Simulation summary

With rev-vdW-DF2, we obtain for the band of the O-H stretch of OH bonded to Si (one mode per cell) at the reacting site after the step O-H* + SiH3(NiPr2) → O-SiH3* + HNiPr2 on α-cristobalite SiO2(101) with 4.9 single silanols per nm² (1.6 nm² cell) (remark: not checked against measurements; the product may have lower forms) an IIR per cell (E ⊥ surface) of 24 km/mol. With PBEsol, we obtain for the band of the O-H stretch of hydrogen-bonded OH bonded to two Hf (one mode per cell) at the reacting site before the step Mo(CO)6 → Mo(CO)5* + CO on hydroxylated monoclinic HfO2(-111) with terminal and bridging OH densities of 2.3 and 2.3 nm⁻² respectively (1.3 nm² cell) (remark: not checked against measurements) an IIR per cell (E ⊥ surface) of 46 km/mol. Calculations on the band of the rock of SiH3 bonded to Si (2 modes per cell) at the reacting site before the step SiH3* → SiH* + H2(g) (at two bonded surface atoms (Si-SiH3 and Si-H)) on otherwise H-covered Si(110) (1.3 nm² cell) with rev-vdW-DF2 (remark: not checked against measurements) yield an IIR per cell (E ⊥ surface) of 1.7 km/mol. Calculations on the band of the N-H stretch of hydrogen-bonded NH bonded to two Si (2 modes per cell) on amorphous Si3N4 with 4.3 NH2/nm² and 4.3 NH/nm² (1.2 nm² cell) with r2SCAN+rVV10 (remark: not checked against measurements; one small patch, and a learned potential made the glass) yield an IIR per cell (E ⊥ surface) of 44 km/mol. With r2SCAN+rVV10, we obtain for the band of the wag of NH2 bonded to Al and N (one mode per cell) at the reacting site after the step N2H4(g) → N2H3* + H* (at two bonded surface atoms (bare Al and bare N)) on clean AlN(10-10) (1.2 nm² cell) (remark: not checked against measurements; the product may have lower forms) an IIR per cell (E ⊥ surface) of 31 km/mol. Calculations on the band of the O-H stretch of hydrogen-bonded OH bonded to two Al (one mode per cell) at the reacting site after the step O-H* + MoOCl4 → O-MoOCl3* + HCl on surface-hydroxylated α-Al2O3(0001) with bridge-bonded OH at an areal density of 15.3 nm⁻² (1.4 nm² cell) with r2SCAN+rVV10 (remark: not checked against measurements; the product may have lower forms) yield an IIR per cell (E ⊥ surface) of 1.1 km/mol. Calculations on the band of the Mo-Cl stretch of Cl bonded to Mo (mixed with the Ru-O stretch of O bonded to Mo and Ru; one mode per cell) at the reacting site after the step MoO2Cl2 → MoO2Cl* + Cl* on bare Ru(0001) (1.0 nm² cell) with r2SCAN+rVV10 (remark: not checked against measurements; the product may have lower forms) yield an IIR per cell (E ⊥ surface) of 16 km/mol. With r2SCAN+rVV10, we obtain for the band of the antisymmetric Ge-H stretch of GeH3 bonded to Ge (2 modes per cell) at the reacting site before the step GeH3* → GeH* + H2(g) (at two bonded surface atoms (Ge-GeH3 and Ge-H)) on otherwise H-covered Ge(110) (1.4 nm² cell) (remark: not checked against measurements; this method's intensities are noisy on Si and Ge, and weak ones by twofold or more) an IIR per cell (E ⊥ surface) of 0.8 km/mol.